Calculated properties

Crystal  Symmetry  Method  Result  observed
ZrRh$_2$  No. 194  r2SCAN  second-order elastic constant C$_{11}$ 310 GPa; second-order elastic constant C$_{12}$ 190 GPa; second-order elastic constant C$_{13}$ 120 GPa; second-order elastic constant C$_{33}$ 354 GPa; second-order elastic constant C$_{44}$ 38.1 GPa  -
La8Bi5Te  I-4  r2SCAN+rVV10  lanthanum 5d occupation number per atom 2.2; lanthanum 5d band centre (filled states only, Fermi level at zero) -2.00 eV; lanthanum 4f occupation number per atom 0.1; lanthanum 4f band centre (filled states only, Fermi level at zero) -1.63 eV; bismuth 6s occupation number per atom 1.6; bismuth 6s band centre (filled states only, Fermi level at zero) -10.91 eV  -
Y-114  No. 9  HSE06  maximum absolute site-projected moment within Co spheres 2.86 μB; maximum absolute site-projected moment within O spheres 0.22 μB  BaYCo4O7 (orthorhombic Pbn2_1, Pna21): ordered moment = 3.29 μB (for Co, 2 K, Co in triangular layers, neutron diffraction)
ordered Mg$_2$Sn$_{0.75}$Si$_{0.25}$  No. 221  r2SCAN  second-order elastic constant C$_{11}$ 96.7 GPa; second-order elastic constant C$_{12}$ 24.8 GPa; second-order elastic constant C$_{44}$ 41.9 GPa  -